Simulation summary

* zinc-blende GaP [F-43m], oxygen substitutional on phosphorus paired with a cadmium substitutional on gallium, charge -1, spin 1/2, about C3v symmetry, nucleus: Ga with 4 P at 2.36 to 2.37 Å, 7.9 Å from the atom with the most spin, mean of 6 alike: DD-PBE0 on HSE06 geometries (remark: this charge is never the stable one; probably depends on the cell's size) net spin on the atom (in its Voronoi cell) 0.006 electrons
* ZB InP, hydrogen interstitial defect paired with the indium vacancy, charge -1, spin 1/2, about Cs symmetry, nucleus: P with 3 In at 2.51 to 2.53 Å, 4.04 Å from the atom with the most spin, mean of 2 alike: DD-PBE0 on HSE06 geometries net spin on the atom (in its Voronoi cell) 0.028 electrons
* HfZrO4 [Pc], Ta on Hf's site next to a vacancy of O, polar orthorhombic phase, Hf and Zr in alternate (001) planes, charge -2, spin 1/2, on the O site with 1 Hf and 2 Zr at a mean 2.11 Å, about C1 symmetry, nucleus: Zr with 6 O at 2.03 to 2.31 Å, 3.06 Å from the atom with the most spin: r2SCAN on HSE06 geometries net spin on the atom (in its Voronoi cell) 0.078 electrons
* 2H-AlN, nickel substitutional on aluminum, charge -1, spin 1, about Cs symmetry, nucleus: Ni with 4 N at 2.01 to 2.03 Å, part of the defect and with the most spin: HSE06 net spin on the atom (in its Voronoi cell) 1.717 electrons, net s spin on the atom (in its PAW sphere) 0.007 electrons, net p spin on the atom (in its PAW sphere) 0.025 electrons, net d spin on the atom (in its PAW sphere) 1.621 electrons
* ZrSiO₄ [I4₁/amd], fluorine substitutional on oxygen, charge 0, spin 1/2, about Cs symmetry, nucleus: Zr with 7 O at 2.12 to 2.34 Å, with the most spin: r2SCAN on HSE06 geometries (remark: this charge is never the stable one) net spin on the atom (in its Voronoi cell) 0.611 electrons
* diamond-cubic Ge [Fd-3m], interstitial vanadium (V, which isn't a vacancy), at the measured lattice, charge +2, spin 3/2, about Td symmetry, nucleus: Ge with 4 Ge at 2.45 to 2.52 Å and 1 V at 2.86 Å, 2.86 Å from the atom with the most spin, mean of 6 alike: HSE06 net spin on the atom (in its Voronoi cell) 0.044 electrons, net p spin on the atom (in its PAW sphere) 0.019 electrons
* monoclinic ZrO₂ [P2₁/c], calcium substitutional on zirconium paired with a carbon substitutional on oxygen, charge -1, spin 1/2, on the O site with 3 Zr at a mean 2.09 Å, about C1 symmetry, nucleus: Zr with 6 O at 2.05 to 2.31 Å and 1 C at 2.25 Å, 2.25 Å from the atom with the most spin: r2SCAN on HSE06 geometries net spin on the atom (in its Voronoi cell) 0.017 electrons
* Si-I, chromium interstitial defect paired with substitutional indium, charge +1, spin 2, about Cs symmetry, nucleus: Si with 4 Si at 2.32 to 2.42 Å and 1 Cr at 2.52 Å, 2.52 Å from the atom with the most spin, mean of 2 alike: r2SCAN on HSE06 geometries net spin on the atom (in its Voronoi cell) 0.074 electrons
* monoclinic HfO2 [P21/c], N on O's site next to Y on Hf's site, charge -1, spin 1/2, on the O site with 4 Hf at a mean 2.20 Å, about C1 symmetry, nucleus: Hf with 6 O at 2.04 to 2.30 Å and 1 N at 2.15 Å, 2.15 Å from the atom with the most spin: HSE06 (remark: this charge is never the stable one) net spin on the atom (in its Voronoi cell) -0.004 electrons, net d spin on the atom (in its PAW sphere) -0.005 electrons
* cubic Y₂O₃ [Ia-3], zirconium substitutional on yttrium paired with a fluorine substitutional on oxygen, charge -1, spin 1/2, on the Y site with 6 O at a mean 2.28 Å, about C1 symmetry, nucleus: Y with 6 O at 2.24 to 2.39 Å, 3.77 Å from the atom with the most spin: r2SCAN on HSE06 geometries net spin on the atom (in its Voronoi cell) 0.142 electrons
* 4H-SiC, nitrogen substitutional on carbon paired with a chlorine substitutional on carbon, 4H polytype, charge +1, spin 1/2, on the hexagonal site of C and the hexagonal site of C, about C1 symmetry, nucleus: C with 4 Si at 1.87 to 1.90 Å, 4.41 Å from the atom with the most spin: r2SCAN on HSE06 geometries net spin on the atom (in its Voronoi cell) 0.015 electrons
* hexagonal La₂O₃, chromium substitutional on lanthanum, charge -2, spin 5/2, about C1 symmetry, nucleus: La with 8 O at 2.35 to 2.92 Å, 5.52 Å from the atom with the most spin: DD-PBE0 on HSE06 geometries (remark: this charge is never the stable one; the ground state is unsure) net spin on the atom (in its Voronoi cell) 0.004 electrons
* monoclinic Ga₂O₃, zirconium substitutional on gallium paired with an iron substitutional on gallium, charge +1, spin 5/2, on the Ga site with 6 O at a mean 2.00 Å and the Ga site with 6 O at a mean 2.00 Å, about C1 symmetry, nucleus: Fe with 6 O at 1.92 to 2.18 Å, part of the defect and with the most spin: DD-PBE0 on HSE06 geometries net spin on the atom (in its Voronoi cell) 4.316 electrons
* cubic In₂O₃, indium vacancy paired with a zirconium substitutional on indium, charge -1, spin 1/2, on the In site with 6 O at a mean 2.18 Å and the In site with 6 O at a mean 2.19 Å, about C1 symmetry, nucleus: Zr with 6 O at 1.97 to 2.26 Å, part of the defect, 5.37 Å from the atom with the most spin: DD-PBE0 on HSE06 geometries (remark: this charge is never the stable one) net spin on the atom (in its Voronoi cell) 0.000 electrons
* alpha-Al₂O₃ [R-3c], copper interstitial defect paired with a calcium substitutional on aluminum, charge -1, spin 1/2, about C3 symmetry, nucleus: O with 3 Al at 1.79 to 1.88 Å and 1 Cu at 2.10 Å, 2.46 Å from the atom with the most spin, mean of 3 alike: r2SCAN on HSE06 geometries (remark: this charge is never the stable one) net spin on the atom (in its Voronoi cell) 0.101 electrons
* low quartz (SiO₂), copper interstitial defect paired with a sulfur substitutional on oxygen, charge 0, spin 1/2, about C1 symmetry, nucleus: Si with 3 O at 1.63 to 1.66 Å, 1 Cu at 2.26 Å and 1 S at 2.42 Å, 2.26 Å from the atom with the most spin: r2SCAN on HSE06 geometries (remark: this charge is never the stable one) net spin on the atom (in its Voronoi cell) 0.178 electrons
* tetragonal SrTiO3 [I4/mcm], Os on Ti's site, charge +2, spin 1, about C1 symmetry, nucleus: Ti with 6 O at 1.88 to 2.01 Å, 3.94 Å from the atom with the most spin: PBEsol on HSE06 geometries (remark: some of the distortion may be the host's own) net spin on the atom (in its Voronoi cell) 0.026 electrons
* rutile GeO2 [P42/mnm], Ga on Ge's site next to Si on Ge's site, charge +1, spin 1, about Cs symmetry, nucleus: Si with 6 O at 1.73 to 1.85 Å, part of the defect, 4.62 Å from the atom with the most spin: r2SCAN on HSE06 geometries net spin on the atom (in its Voronoi cell) -0.011 electrons
* B1 MgO, technetium substitutional on magnesium, charge +3, spin 1, about D4h symmetry, nucleus: Tc with 6 O at 1.93 to 2.01 Å, part of the defect and with the most spin: PBEsol on HSE06 geometries net spin on the atom (in its Voronoi cell) 1.421 electrons
* HfSiO₄ [I4₁/amd], hafnium vacancy paired with a silicon-on-hafnium antisite defect, charge -1, spin 1/2, about C1 symmetry, nucleus: Si with 4 O at 1.62 to 1.63 Å, 3.49 Å from the atom with the most spin: r2SCAN on HSE06 geometries net spin on the atom (in its Voronoi cell) 0.000 electrons
* zinc-blende SiGe, cobalt substitutional on silicon, an ordered alloy, charge -2, spin 3/2, about Td symmetry, nucleus: Si with 4 Ge at 2.39 to 2.40 Å, 7.86 Å from the atom with the most spin, mean of 12 alike: PBEsol on HSE06 geometries net spin on the atom (in its Voronoi cell) 0.012 electrons
* h-BN, nitrogen vacancy paired with a silicon substitutional on boron, at the measured lattice, charge +1, spin 1/2, about C2 symmetry, nucleus: Si with 2 N at 1.71 Å, part of the defect, 2.21 Å from the atom with the most spin: HSE06 net spin on the atom (in its Voronoi cell) 0.169 electrons, net s spin on the atom (in its PAW sphere) -0.013 electrons, net p spin on the atom (in its PAW sphere) 0.049 electrons, net d spin on the atom (in its PAW sphere) 0.042 electrons
* C [Fd-3m], substitutional silicon paired with substitutional magnesium, charge +1, spin 1/2, about Cs symmetry, nucleus: C with 4 C at 1.48 to 1.57 Å, 1.48 Å from the atom with the most spin, mean of 2 alike: r2SCAN on HSE06 geometries (remark: probably depends on the cell's size) net spin on the atom (in its Voronoi cell) 0.010 electrons
* wurtzite GaN, lithium interstitial defect paired with a manganese substitutional on gallium, charge +1, spin 2, about C1 symmetry, nucleus: Mn with 4 N at 1.91 to 2.13 Å and 1 Li at 2.35 Å, part of the defect and with the most spin: HSE06 net spin on the atom (in its Voronoi cell) 3.804 electrons, net s spin on the atom (in its PAW sphere) 0.029 electrons, net p spin on the atom (in its PAW sphere) 0.056 electrons, net d spin on the atom (in its PAW sphere) 3.641 electrons